Computed values

Calculations on NiAs-type ScTe with the RPA on the volume (on r²SCAN's orbitals) yield a V_RPA of 25.36 Å³ per atom.